Simulation summary

trigonal SnIn6Au2 (space group P-3m1) (P-3m1 configuration, 17% heteroatomic pairs) was studied in GGA-PBEsol, where its ΔE relative to the P-3m1 ordered structure (33% unlike pairs) equals -3.677 meV atom⁻¹.